Calculated properties

- AgBiSeS in P6_3mc, holes: HSE06 + SOC Seebeck coefficient at 900 K (doping 1e+18 per cm³) -63 μV/K, Seebeck coefficient at 900 K (doping 1e+19 per cm³) 570 μV/K, Seebeck coefficient at 900 K (doping 1e+20 per cm³) 419 μV/K, Seebeck coefficient at 900 K (doping 1e+21 per cm³) 223 μV/K
- ZnGaSnSb3 in Imm2, holes: r2SCAN + SOC (remark: The undoped crystal's own electrons and holes change the coefficient by 10 μV/K or more up to 10¹⁹ per cm³ at 300 K, up to 10²⁰ at 600 K and up to 10²⁰ at 900 K, and the second set's often at heavier doping and lower temperature too. Those values, of which some even have their sign reversed, hang on the gap, and on giving electrons and holes the same relaxation time. r2SCAN can close a real gap) Seebeck coefficient at 900 K (doping 1e+18 per cm³) -94 μV/K, Seebeck coefficient at 900 K (doping 1e+19 per cm³) -71 μV/K, Seebeck coefficient at 900 K (doping 1e+20 per cm³) 104 μV/K
- sulvanite Cu3NbTe4 in P-43m, holes: r2SCAN + SOC (remark: The undoped crystal's own electrons and holes change the coefficient by 10 μV/K or more up to 10¹⁸ per cm³ at 900 K, and the second set's often at heavier doping and lower temperature too. Those values hang on the gap, and on giving electrons and holes the same relaxation time. r2SCAN usually makes a gap too narrow. HSE06 gives these bands a gap of 1.41 eV) highest power factor over relaxation time (with a coefficient of at least 100 microvolt per K, 300 K) 5.5 ×10¹⁰ W/(m K² s), highest power factor over relaxation time (with a coefficient of at least 100 microvolt per K, 600 K) 20 ×10¹⁰ W/(m K² s)
- CaZn2MnF8 in I-4: r2SCAN+U and HSE06 strongest infrared line 411 cm-1, strongest infrared line's intensity 844 km/mol, total infrared intensity 2863 km/mol, highest polar longitudinal frequency 523 cm-1
- B20 PtAl in P2_13: r2SCAN + SOC (remark: The undoped crystal's own electrons and holes change the coefficient by 10 μV/K or more up to 10²¹ per cm³ at 300 K, up to 10²¹ at 600 K and up to 10²¹ at 900 K, and the second set's often at heavier doping and lower temperature too. Those values hang on the overlap, and on giving electrons and holes the same relaxation time. HSE06 gives these bands no gap) undoped conductivity over relaxation time (300 K) 140 ×10¹⁸ per Ω m s, undoped conductivity over relaxation time (600 K) 140 ×10¹⁸ per Ω m s, undoped conductivity over relaxation time (900 K) 150 ×10¹⁸ per Ω m s
- rock-salt AgCl in Fm-3m: r²SCAN rms displacement along one axis at 0 K (Ag) 0.055 Å, rms displacement along one axis at 0 K (Cl) 0.068 Å
- strontium platinum oxide Sr2PtO3 in Immm, holes: r2SCAN + SOC (remark: The undoped crystal's own electrons and holes change the coefficient by 10 μV/K or more up to 10¹⁹ per cm³ at 600 K and up to 10²⁰ at 900 K, and the second set's often at heavier doping and lower temperature too. Those values, of which some even have their sign reversed, hang on the gap, and on giving electrons and holes the same relaxation time. r2SCAN usually makes a gap too narrow. HSE06 gives these bands a gap of 1.98 eV) Seebeck coefficient at 900 K (doping 1e+18 per cm³) -242 μV/K, Seebeck coefficient at 900 K (doping 1e+19 per cm³) -137 μV/K, Seebeck coefficient at 900 K (doping 1e+20 per cm³) 328 μV/K, Seebeck coefficient at 900 K (doping 1e+21 per cm³) 194 μV/K
- LiPr2(CN2)2F3 in C2/c: r²SCAN mean phonon frequency (Li) 279 cm-1, mean phonon frequency (Pr) 143 cm-1, mean phonon frequency (C) 868 cm-1, mean phonon frequency (N) 572 cm-1, mean phonon frequency (F) 277 cm-1
- chalcopyrite CuInS2: r²SCAN band edge's slope at 300 K (conduction edge at a fixed lattice) -0.06 meV/K, band edge's zero point shift (conduction edge at a fixed lattice) -21 meV, band edge's shift at 300 K (conduction edge at a fixed lattice) -32 meV
- scandium gallium oxide ScGaO3 in C2/c, 300 K: r²SCAN lattice thermal conductivity (a) 12 W/(m K), lattice thermal conductivity (b) 14 W/(m K), lattice thermal conductivity (c) 19 W/(m K)
- intermetallic PdGa in P2_13: r²SCAN (remark: without LO-TO splitting) highest zone-center phonon frequency 231 cm-1
- barium indium phosphide Ba2InP2 in Cmc2_1: r2SCAN+rVV10 (remark: has imaginary modes; without LO-TO splitting) highest zone-center phonon frequency 269 cm-1
- CaSnO2S in P4mm: r²SCAN rms displacement at 298 K (Ca, c) 0.088 Å, rms displacement at 298 K (Ca, perpendicular to c) 0.080 Å, rms displacement at 298 K (Sn, c) 0.071 Å, rms displacement at 298 K (Sn, perpendicular to c) 0.063 Å, rms displacement at 298 K (O, c) 0.094 Å, rms displacement at 298 K (O, perpendicular to c) 0.076 Å
- HfBeSi in P63/mmc: r²SCAN rms displacement at 298 K (Hf, c) 0.051 Å, rms displacement at 298 K (Hf, perpendicular to c) 0.058 Å, rms displacement at 298 K (Be, c) 0.088 Å, rms displacement at 298 K (Be, perpendicular to c) 0.067 Å, rms displacement at 298 K (Si, c) 0.067 Å, rms displacement at 298 K (Si, perpendicular to c) 0.057 Å
- SrHgSn in P63mc: PBEsol + SOC plasma energy 1.6 eV, root mean square Fermi speed 0.46 ×10⁶ m/s, states of both spins at Fermi level 0.13 per eV per atom, electron phonon coupling lambda 0.17, transport electron phonon coupling 0.18, phonon energy below which half of the transport coupling lies 7.8 meV
- BaIn(BF4)F2 in P1: r²SCAN (remark: signs depend on the cell's orientation) Pockels coefficient (r33) -5.43 pm/V, Pockels coefficient (r21) -1.92 pm/V, Pockels coefficient (r31) 1.55 pm/V, Pockels coefficient (r32) -1.51 pm/V, Pockels coefficient (r22) 1.25 pm/V, Pockels coefficient (r12) 1.04 pm/V